Simulation summary

| Crystal | Space group | Case | Theory | Remark | Result |
|---|---|---|---|---|---|
| amorphous Ga-Zn oxide (Ga:Zn = 2:1) | - | O atom (bonded to 3 Ga; 2.22 Å from the defect) at an O vacancy holding two H (charge +2; as one H on metal and a hydroxyl; the missing O was bonded to 3 Ga; nearest metals Ga at 1.6 Å, Ga at 2.0 Å, Ga at 2.3 Å, Zn at 3.1 Å and Ga at 3.2 Å) | HSE06 on r2SCAN geometries | such values missed their lab check; a learned potential made the glass | C_Q(¹⁷O) 5.74 MHz |
| Mg and V co-doped wurtzite AlN (25% and 12.5% of cation sites, respectively) | - | zero stress, single Al30Mg12V6N48 SQS, monodomain state | r2SCAN+rVV10 | this method missed its lab check; the gap is narrow, which makes responses unsure | d33 10.3 pm/V; d31 -3.8 pm/V; d15 -2.2 pm/V; d33,f with in-plane substrate clamping, along c 6.88 pm/V |
| NH3 adsorbed on the Al/Sc-terminated Al3Sc(111) surface | - | - | detailed balance with unit sticking on r2SCAN+rVV10//rev-vdW-DF2 | the same calculation in rev-vdW-DF2 missed its lab check on binding energies | log10 of the desorption rate constant in s⁻¹ at 200 °C 4.1; log10 of the desorption rate constant in s⁻¹ at 300 °C 6.0; log10 of the desorption rate constant in s⁻¹ at 400 °C 7.2 |
| adsorbed SiCl3I on the Si termination of C49-TiSi2(021) (indexed with a < c < b) | - | - | optB88-vdW//rev-vdW-DF2 | the same calculation in rev-vdW-DF2 missed its lab check | adsorbate binding energy (negative = attractive) -0.55 eV; formation energy referenced to gas-phase HCl, SiH4, HI and H2 -3.64 eV |
| Mo3Si | Pm-3n, #223 | freestanding (100) thin film (t = 0.67 nm), 5-atomic-layer slab, Mo/Si termination on both surfaces, T = 300 K, transport along the higher-conductivity in-plane <100> direction | PBEsol + non-self-consistent spin-orbit coupling on rescaled r2SCAN geometries | not checked against measurements | Sharvin conductance per unit width with EF shifted by -0.2 eV 6.71 G₀/nm; Sharvin conductance per unit width with EF shifted by -0.1 eV 9.13 G₀/nm; Sharvin conductance per unit width with EF shifted by +0.1 eV 7.92 G₀/nm; Sharvin conductance per unit width with EF shifted by +0.2 eV 7.96 G₀/nm |
| random diamond-cubic Si0.333Ge0.667 alloy | - | - | r²SCAN | - | average Bader charge on Ge -0.11 e; average Bader charge on Si 0.23 e |
| low-density non-crystalline InGaZnO4 (mass density 5.24 g/cm³) | - | Zn atom (bonded to 4 O at 1.88 to 2.17 Å), melt-quench model no. 7, without defects | r²SCAN | such values missed their lab check; a learned potential made the glass | C_Q(⁶⁷Zn) -24.4 MHz; electric-field-gradient (EFG) asymmetry η 0.54 |
| fcc Cu Σ9 (221)[1-10] symmetrical tilt grain boundary with Sb impurity | - | substitutional at a Cu site 1.6 Å from the GB plane, one solute per 0.77 nm² | r²SCAN | this method missed its lab check | solute binding energy relative to a substitutional site in bulk Cu, negative if bound -0.39 eV |